DFT results

Formula  Space group  Functional  ⟨d⟩ from the Y site to its 10 NNs [Å]
FeZrYGe2  #12  r2SCAN  2.975